Computed values

Q: What does LAK on r²SCAN geometries give for a Zn atom (bonded to 3 O; to 4 O without the defect; 2.60 Å from the defect) at an O vacancy holding one H (charge +1; as H on metal; the missing O was bonded to 2 Ga and 2 Zn; nearest metals Ga at 1.8 Å, Ga at 1.9 Å, Zn at 2.6 Å, Zn at 3.3 Å and Zn at 3.6 Å) in a-InGaZnO4 (low density, 5.24 g/cc) (remark: such values missed their lab check; a learned potential made the glass)?
A: The quadrupole coupling C_Q of ⁶⁷Zn is 55.9 MHz.